Simulation summary

We ran HSE06 on r²SCAN geometries on a Zn atom (bonded to 5 O; 2.59 Å from the defect) at interstitial H (charge -1; as a hydroxyl; nearest metals Zn at 2.3 Å, Zn at 2.6 Å, In at 2.9 Å, In at 3.0 Å and In at 3.3 Å) in low-density a-InGaZnO4 (ρ = 5.24 g/cm³) (remark: such values missed their lab check; a learned potential made the glass; metals trap two of the electrons, and in HSE06 such forms are almost never as stable as charge +1) and found that its ⁶⁷Zn NQCC (C_Q) is -15.0 MHz.